{"formula": "monoclinic ordered GaTe0.25S0.75", "sg": "Pm", "case": "+1.12% shear strain between [100] and [010]", "xc": "rev-vdW-DF2", "reciprocal of the direction-averaged inverse hole effective mass [mₑ]": 0.341, "E_strained − E_unstrained [meV per atom]": 0.308, "stress in shear [GPa]": 0.367}